diamond (C), hydrogen in an interstitial position complexed with magnesium at a substitutional site, charge +1, spin 1, about C3v symmetry, nucleus: C with 1 H at 1.01 Å and 3 C at 1.51 Å, 2.94 Å from the atom with the most spin by r2SCAN on HSE06 geometries (remark: in a test radical the isotropic part was over 25% off the all-electron value) -> isotropic HFCC for ¹³C -6.89 MHz, dipolar ¹³C hyperfine coupling constant T (A∥ = a_iso + 2T) -0.36 MHz